First-principles data

According to r²SCAN, a nearest-neighbor Si_C–N_i pair in 4H-CSi (space group P63mc, #186) (4H polytype, charge +1, on the C site with 4 Si at 1.88 to 1.90 Å) (remark: such values missed their lab check) has an initial-state C 1s binding-energy shift from the perfect crystal (one atom 3.3 Å from the defect's centre, the highest in value of 3 sorts there) of 0.58 eV and an initial-state C 1s binding-energy shift from the perfect crystal (one atom 3.4 Å from the defect's centre) of 0.54 eV. At the r²SCAN level, the O_C defect in diamond (C) (charge -2) (remark: such values missed their lab check) shows an initial-state C 1s binding-energy shift from the perfect crystal (mean over 2 atoms 1.4 Å from the defect's centre) of -0.22 eV, an initial-state C 1s binding-energy shift from the perfect crystal (one atom 2.1 Å from the defect's centre, the lower in value of 2 sorts there) of -5.28 eV, an initial-state C 1s binding-energy shift from the perfect crystal (one atom 2.1 Å from the defect's centre, the higher in value of 2 sorts there) of -5.15 eV, an initial-state C 1s binding-energy shift from the perfect crystal (mean over 4 atoms 2.3 Å from the defect's centre) of -1.35 eV, an initial-state C 1s binding-energy shift from the perfect crystal (mean over 2 atoms 2.5 Å from the defect's centre) of -1.15 eV and an initial-state C 1s binding-energy shift from the perfect crystal (mean over 2 atoms 2.6 Å from the defect's centre, the lower in value of 2 sorts there) of -1.94 eV.